Within MACE-MPA-0 (machine-learned potential), Co7Pd3 [P-6m2] is found to have a single-crystal elastic constant C44 of 67.06 GPa and a Poisson's ratio νH in the Hill approximation of 0.306.

Within PET-MAD-S 1.6 (machine-learned potential), Sc16SeS [P-62m] is found to have a single-crystal elastic constant C44 of 53.12 GPa, a highest zone-center phonon frequency of the computed cell of 272.4 cm-1, a Sc8Se–Sc8S mixing energy (P-62m endmembers as reference) of 2.057 meV per atom, a Poisson's ratio νH in the Hill approximation of 0.212, a polycrystalline longitudinal sound velocity of 5.943 km s⁻¹ and a polycrystalline transverse sound velocity of 3.591 km s⁻¹.

Within PET-OMat-S (machine-learned potential), BaMgAg2In2 [P-3m1] is found to have a single-crystal elastic constant C44 of 12.37 GPa and a Poisson's ratio νH in the Hill approximation of 0.336.

Within DFT (r2SCAN), chalcopyrite CuInS2 [I-42d] is found to have a single-crystal elastic constant C44 of 39.76 GPa, a Poisson's ratio νH in the Hill approximation of 0.335, a polycrystalline longitudinal sound velocity of 4.813 km s⁻¹, a polycrystalline transverse sound velocity of 2.396 km s⁻¹ and a Debye characteristic temperature from elastic data of 289.1 K. In the lab, it shows a Debye temperature of 273 K (roquesite, extrapolated to 0 K).

Within hybrid DFT (HSE06), AgGaS2 [P3m1] is found to have a single-crystal elastic constant C44 of 17.93 GPa, a Poisson's ratio νH in the Hill approximation of 0.389, a polycrystalline longitudinal sound velocity of 4.418 km s⁻¹, a polycrystalline transverse sound velocity of 1.885 km s⁻¹ and a Debye characteristic temperature from elastic data of 238.0 K. In experiments on AgGaS2 (I-42d), the Poisson's ratio is 0.37 and the Debye temperature is 255 K (T -> 0 K).

PtAgCu2 [R-3m] was studied in EAM (force field), where its single-crystal elastic constant C44 equals 34.91 GPa, its Poisson's ratio νH in the Hill approximation equals 0.361, its polycrystalline longitudinal sound velocity equals 3.872 km s⁻¹, its polycrystalline transverse sound velocity equals 1.806 km s⁻¹ and its Debye characteristic temperature from elastic data equals 252.3 K.

Zr5Ru4Ni [P4/mmm] was studied in MACE-MPA-0 (machine-learned potential), where its single-crystal elastic constant C44 equals 43.08 GPa, its Poisson's ratio νH in the Hill approximation equals 0.350, its polycrystalline longitudinal sound velocity equals 5.285 km s⁻¹, its polycrystalline transverse sound velocity equals 2.536 km s⁻¹ and its Debye characteristic temperature from elastic data equals 327.1 K.

Within PET-MAD-S 1.6 (machine-learned potential), TiNbSb [I4mm] is found to have a single-crystal elastic constant C44 of 62.90 GPa, a Poisson's ratio νH in the Hill approximation of 0.273, a polycrystalline longitudinal sound velocity of 5.470 km s⁻¹, a polycrystalline transverse sound velocity of 3.056 km s⁻¹ and a Debye characteristic temperature from elastic data of 383.0 K.

RbCaCO3F [P-6m2] was studied in SevenNet-0 (machine-learned potential), where its single-crystal elastic constant C44 equals 19.57 GPa, its Poisson's ratio νH in the Hill approximation equals 0.295, its polycrystalline longitudinal sound velocity equals 5.049 km s⁻¹, its polycrystalline transverse sound velocity equals 2.721 km s⁻¹ and its Debye characteristic temperature from elastic data equals 361.5 K.

Zn4Se3Te [I-42m] was studied in Stillinger-Weber (force field), where its single-crystal elastic constant C44 equals 38.90 GPa, its Poisson's ratio νH in the Hill approximation equals 0.302, its polycrystalline longitudinal sound velocity equals 4.660 km s⁻¹, its polycrystalline transverse sound velocity equals 2.482 km s⁻¹ and its Debye characteristic temperature from elastic data equals 285.1 K.

Within PET-OMat-S (machine-learned potential), BaNi2Ge [P63/mmc] is found to have a single-crystal elastic constant C44 of 13.83 GPa, a Poisson's ratio νH in the Hill approximation of 0.315, a polycrystalline longitudinal sound velocity of 3.924 km s⁻¹, a polycrystalline transverse sound velocity of 2.041 km s⁻¹ and a Debye characteristic temperature from elastic data of 246.9 K.

CuGa2AsTe2 [I-4m2] was studied in PET-MAD-S 1.6 (machine-learned potential), where its single-crystal elastic constant C44 equals 38.28 GPa, its Poisson's ratio νH in the Hill approximation equals 0.277, its polycrystalline longitudinal sound velocity equals 4.029 km s⁻¹, its polycrystalline transverse sound velocity equals 2.239 km s⁻¹ and its Debye characteristic temperature from elastic data equals 251.0 K.

Sc2In3 [P4/m] was studied in SevenNet-0 (machine-learned potential), where its single-crystal elastic constant C44 equals 22.97 GPa, its Poisson's ratio νH in the Hill approximation equals 0.399, its polycrystalline longitudinal sound velocity equals 3.683 km s⁻¹, its polycrystalline transverse sound velocity equals 1.509 km s⁻¹ and its Debye characteristic temperature from elastic data equals 178.8 K.

Within PET-MAD-S 1.6 (machine-learned potential), Rb2AgLiTe2 [P-4m2] is found to have a single-crystal elastic constant C44 of 9.69 GPa, a Poisson's ratio νH in the Hill approximation of 0.279, a polycrystalline longitudinal sound velocity of 2.870 km s⁻¹, a polycrystalline transverse sound velocity of 1.589 km s⁻¹ and a Debye characteristic temperature from elastic data of 165.2 K.

WRu2Ni2 [Fmm2] was studied in MACE-MPA-0 (machine-learned potential), where its single-crystal elastic constant C44 equals 145.3 GPa, its Poisson's ratio νH in the Hill approximation equals 0.333, its polycrystalline longitudinal sound velocity equals 5.561 km s⁻¹, its polycrystalline transverse sound velocity equals 2.786 km s⁻¹ and its Debye characteristic temperature from elastic data equals 392.4 K.

Within DFT (PBEsol), BaPdAg2In4 [R-3m] is found to have a single-crystal elastic constant C44 of 22.75 GPa, a Poisson's ratio νH in the Hill approximation of 0.345, a polycrystalline longitudinal sound velocity of 3.224 km s⁻¹, a polycrystalline transverse sound velocity of 1.569 km s⁻¹ and a Debye characteristic temperature from elastic data of 182.6 K.